Computed values

formula & space group & theory & remark & Hill shear modulus [GPa] & Young's modulus (Voigt–Reuss–Hill average) [GPa] & maximum zone-centre vibrational frequency of the computational cell [cm⁻¹] & Poisson's ratio ν$_{H}$ in the Hill approximation & aggregate compressional wave velocity V$_{P}$ [km s⁻¹] & polycrystalline shear wave velocity [km s⁻¹] \\
\hline
TaSbO$_{5}$ & No. 26 & MACE-MPA-0+D3(BJ) (machine-learned potential) & doubtful & 79.74 & 209.7 & 914.2 & 0.315 & 6.760 & 3.515 \\